Q: What does HSE03 give for Rh$_2$Ni$_2$Mg$_3$In (Fmmm, No. 69) (ε$_{biax}$ = +3% in the (100) plane)?
A: The mean density of states in a window of roughly ±0.2 eV centred on E$_F$ is 0.209 states/eV per atom, the ΔE vs. the undeformed cell is 16.10 meV per atom and the mean in-plane stress σ$_∥$ (positive = tensile) is 5.794 GPa.

Task: estimate the r2SCAN+D3(BJ)-ATM result for BaHfAs$_2$O$_8$ (C2/m, No. 12) (pressurized to 16 GPa).
Answer: lowest optical phonon frequency at Γ (imaginary shown as negative) -29.76 cm-1, orientationally averaged electronic relative permittivity ε$_r$,∞ 3.495 and n$_{avg}$ (long-wavelength limit, mean over directions) 1.870

Q: What does HSE06 give for TiRuNiAl (F-43m, No. 216) (remark: doubtful: the average over energy may be far from the value at the Fermi level itself, and can even change the other way)?
A: The mean density of states in a window of roughly ±0.2 eV centred on E$_F$ is 0.587 states/eV per atom.

Task: estimate the HSE06 result for Pb2ZnSe3 (Cc).
Answer: lowest optical phonon frequency at Γ (imaginary shown as negative) 27.25 cm-1

Task: estimate the LDA result for In$_2$AlGaN$_3$As (Cm, No. 8) (remark: doubtful: it includes the strain energy of another functional's geometry).
Answer: mixing energy relative to In$_2$Ga$_2$N$_3$As and In$_2$Al$_2$N$_3$As in the Cm structure 2.099 meV per atom

Task: estimate the LDA result for WTaNbAl$_9$ (Fmm2, No. 42).
Answer: mean density of states in a window of roughly ±0.4 eV centred on E$_F$ 0.334 states/eV per atom

Task: estimate the PBE0-1/3 result for Al$_2$Te$_5$ (I4/m, No. 87) (in the unit cell of In$_2$Te$_5$).
Answer: calculated minimum vertical band gap 3.015 eV

Q: What does PBEsol give for Sc$_3$In$_2$GaN$_6$ (P-3m1, No. 164)?
A: The static k value is 44.7.

Q: What does PBEsol give for ZnInAlSeTe$_3$ (P1, No. 1) (remark: doubtful)?
A: The orientationally averaged electronic relative permittivity ε$_r$,∞ is 9.403 and the n$_{avg}$ (long-wavelength limit, mean over directions) is 3.066.

Q: What does r²SCAN give for ordered SnS$_{0.25}$Se$_{0.5}$Te$_{0.25}$ (P4mm, No. 99) (in the unit cell of Pb$_4$SSe$_2$Te)?
A: The calculated minimum vertical band gap is 0.386 eV.

Task: estimate the r²SCAN result for Ti4WIr3 (I4/mmm).
Answer: E$_f$ -0.80 eV/atom

Q: What does LDA give for PdAgZn (I4mm, No. 107)?
A: The lowest optical phonon frequency at Γ (imaginary shown as negative) is 129.2 cm-1.